Simulation summary

At the PBEsol level, kotulskite (palladium monotelluride) ((0001)-plane biaxial strain: +1%) (remark: without LO-TO splitting) shows a maximum zone-center phonon frequency (no LO-TO splitting) of 194 cm⁻¹. According to r²SCAN, MgSnZn₂Te₄ (I4̄) (remark: without LO-TO splitting) has a maximum zone-center phonon frequency (no LO-TO splitting) of 230 cm⁻¹. At the HSE06 level, hcp cobalt metal (under uniaxial strain of +2% in the [11̄00] direction) (remark: doubtful: it relaxed to a cell whose proportions differ from the given one's by over 8%; without LO-TO splitting) shows a maximum zone-center phonon frequency (no LO-TO splitting) of 270 cm⁻¹. At the PBEsol level, MgTiCuZn (F-43m) (remark: without LO-TO splitting) shows a maximum zone-center phonon frequency (no LO-TO splitting) of 293 cm⁻¹. According to rVV10, NbSe₂Cl₂ (C2/m) (remark: without LO-TO splitting) has a maximum zone-center phonon frequency (no LO-TO splitting) of 328 cm⁻¹. At the PBEsol level, Ir₂Te (P6₃/mmc) (remark: without LO-TO splitting) shows a maximum zone-center phonon frequency (no LO-TO splitting) of 159 cm⁻¹. According to MACE-MPA-0 (machine-learned potential), hexagonal Mn₃Sn (remark: without LO-TO splitting) has a maximum zone-center phonon frequency (no LO-TO splitting) of 198 cm⁻¹. At the r2SCAN+D3(BJ) level, PoCl (C2/m) (+2.25% biaxial strain parallel to (001), zero out-of-plane strain) (remark: without LO-TO splitting) shows a maximum zone-center phonon frequency (no LO-TO splitting) of 257 cm⁻¹. According to PBEsol, AuZn (P6̄m2) (in the AuAl lattice) (remark: without LO-TO splitting) has a maximum zone-center phonon frequency (no LO-TO splitting) of 155 cm⁻¹. According to SevenNet-l3i5 (machine-learned potential), Cu₂CdGeSe₂Te₂ (C2) (remark: without LO-TO splitting) has a maximum zone-center phonon frequency (no LO-TO splitting) of 232 cm⁻¹. According to PET-OMat-S+D3(BJ) (machine-learned potential), K₂ZrH₆ (P6̄2m) (remark: without LO-TO splitting) has a maximum zone-center phonon frequency (no LO-TO splitting) of 1365 cm⁻¹. According to PET-OMAD-S (machine-learned potential), TaSi₅C₆ (P3m1) (remark: without LO-TO splitting) has a maximum zone-center phonon frequency (no LO-TO splitting) of 873 cm⁻¹. At the r²SCAN level, Ga₂AlBAs₄ (P3m1) (remark: without LO-TO splitting) shows a maximum zone-center phonon frequency (no LO-TO splitting) of 614 cm⁻¹. At the SevenNet-0 (machine-learned potential) level, TaMoRu3Co3 (P4mm) (remark: without LO-TO splitting) shows a maximum zone-center phonon frequency (no LO-TO splitting) of 226 cm⁻¹. According to PBEsol, TiMo₃Ga₂C₂ (P3m1) (remark: without LO-TO splitting) has a maximum zone-center phonon frequency (no LO-TO splitting) of 689 cm⁻¹. At the MACE-MPA-0 (machine-learned potential) level, BaSr₃Sn₄O₁₂ (P4/mmm) (remark: without LO-TO splitting) shows a maximum zone-center phonon frequency (no LO-TO splitting) of 708 cm⁻¹.